DFT results

amorphous SiO2 surface with 1.4 free OH/nm², etch step (*O)SiF3 + HCl(g) → *OH + SiClF3(g) (HCl breaking the last Si-O back bond; once the site has reacted with 2 HF), surface Si with pre-reaction bonds to F of 1.56, 1.57 and 1.58 Å and to O of 1.59 Å, of which the 1.59 Å one breaks, lateral cell area 1.45 nm²
functional: r2SCAN+rVV10
remark: one patch of a glass that a learned potential made; one site of one small amorphous model; the surface is metastable, as it has a lower form
length of the new O-H bond in the product: 0.96 Å